DFT results

Task: estimate the r2SCAN result for Ag3PtMg2 (space group P2/m).
Answer: mean density of states in a window of roughly ±0.4 eV centred on E_F 0.283 states/eV per atom

Q: What does PET-OMAD-S (machine-learned potential) give for Hf6Ga2N (space group P-3m1)?
A: The polycrystalline shear modulus in the Voigt-Reuss-Hill approximation is 49.40 GPa, the modulus of elasticity (Hill average) is 130.5 GPa, the second-order elastic constant C11 is 193.1 GPa, the second-order elastic constant C12 is 96.32 GPa, the second-order elastic constant C13 is 77.51 GPa and the second-order elastic constant C33 is 205.3 GPa.